Computed values

| compound | case | method | remark | transition-state energy relative to that on the clean surface, both referenced to the gas phase [eV] |
|---|---|---|---|---|
| reaction ScI3* + Al* → ScI2* + AlI* on Al/Sc-terminated Al3Sc(111) precovered with 16.4 Al per nm² | supercell area of 1.16 nm² | r²SCAN+rVV10//rev-vdW-DF2 | the same calculation in rev-vdW-DF2 missed its lab check on clean surfaces' barriers; the surface itself rearranges | 0.73 |
| the reaction Ir(C2H4)2(acac)* → Ir(C2H4)(acac)* + C2H4* on Ir(211) precovered with 7.7 O per nm² | 1.82 nm² cell, acac: acetylacetonate | optB88-vdW//rev-vdW-DF2 | the same calculation in rev-vdW-DF2 missed its lab check on clean surfaces' barriers; DFT didn't follow the whole path; the clean surface's value is doubtful; it binds differently on the clean surface | 1.44 |
| the reaction HCl* → Cl* + H* on Ru/Si-terminated CsCl-type RuSi(110) precovered with 8.2 Cl per nm² | 0.97 nm² cell | optB88-vdW//rev-vdW-DF2 | the same calculation in rev-vdW-DF2 missed its lab check on clean surfaces' barriers; the layer has a lower arrangement that the search missed; the surface itself rearranges; the layer rearranges into a higher form than its reference, and a lower one may exist; the search may have missed a lower arrangement of the layer; it binds differently on the clean surface | 0.44 |
| dissociation of adsorbed Mo(CH2CHCHCH2)3 into adsorbed Mo(CH2CHCHCH2)2(CH2CHCCH2) and H on H-precovered Mo(110) (11.4 H atoms per nm²) | supercell area of 1.75 nm² | r²SCAN+rVV10//rev-vdW-DF2 | the same calculation in rev-vdW-DF2 missed its lab check on clean surfaces' barriers; the clean surface was searched harder than the layer | 3.28 |
| the reaction Ti(CH3)Cl3* + H* → Ti(CH3)Cl2* + HCl* on Al-terminated Al3Ti(110) precovered with 17.1 H per nm² | 1.4 nm² cell | rev-vdW-DF2 | this method missed its lab check on clean surfaces' barriers; the barrier may be too high, as the path starts above the reactants' lowest state; the surface itself rearranges; the layer rearranges into a higher form than its reference, and a lower one may exist; the search may have missed a lower arrangement of the layer; a lower path, on which other bonds change too, may exist; it binds differently on the clean surface | 1.74 |
| the reaction Ru(C2H5)Cp(CO)2* → Ru(C2H5)Cp(CO)* + CO* on Ru(10-15) precovered with 11.8 H per nm² | 1.69 nm² cell | r²SCAN+rVV10//rev-vdW-DF2 | the same calculation in rev-vdW-DF2 missed its lab check on clean surfaces' barriers; the saddle has no imaginary mode on a rigid slab; it binds differently on the clean surface | 1.32 |
| reaction Al(CH3CH(CH2)CH3)3* → Al(CH3CH(CH2)CH3)2* + CH3CH(CH2)CH3* on Al-terminated RuAl(100) precovered with 1.9 CH3CH(CH2)CH3 per nm² | supercell area of 1.61 nm² | rev-vdW-DF2 | this method missed its lab check on clean surfaces' barriers; the clean surface was searched harder than the layer | 0.09 |
| SiH4* dissociation to SiH3* and H* on the Co/Si-terminated CoSi(100) surface at a preadsorbed PF3 coverage of 4.3 nm⁻² | supercell area of 1.17 nm² | r²SCAN+rVV10//rev-vdW-DF2 | the same calculation in rev-vdW-DF2 missed its lab check on clean surfaces' barriers; the slab's lower magnetic state isn't used; the clean surface's value is doubtful | 0.04 |
| the reaction Ta(CH3)3Cl2* → Ta(CH3)3Cl* + Cl* on Si-terminated TaSi2(10-12) precovered with 3.9 N(CH3)2 per nm² | 1.53 nm² cell | optB88-vdW//rev-vdW-DF2 | the same calculation in rev-vdW-DF2 missed its lab check on clean surfaces' barriers; it binds differently on the clean surface | 1.55 |
| reaction Cu(dmap)2* → Cu(CH3N(CH3)CH2C(CH3)O)(dmap)* + H* on Al-terminated θ-CuAl2(001) precovered with 16.4 H per nm² | 1.83 nm² cell, dmap: 1-dimethylamino-2-propoxide | rev-vdW-DF2 | this method missed its lab check on clean surfaces' barriers; the saddle has no imaginary mode on a rigid slab; the surface itself rearranges; the layer rearranges into a higher form than its reference, and a lower one may exist; may include a further rebuilding of the surface; the clean surface was searched harder than the layer | 1.70 |
| reaction MoH2Cp2* → MoH2(cyclo[CCHCHCHCH])(Cp)* + H* on Si-terminated tetragonal MoSi2(112) precovered with 19.4 Mo per nm² | supercell area of 1.65 nm² | RPBE//rev-vdW-DF2 | the clean surface's value is doubtful; it binds differently on the clean surface | -3.04 |
| TaCl* → Ta* + Cl* on Al-terminated Al3Ta(110) with 2.9 I/nm² precoverage | supercell area of 1.4 nm² | rev-vdW-DF2 | this method missed its lab check on clean surfaces' barriers | -1.01 |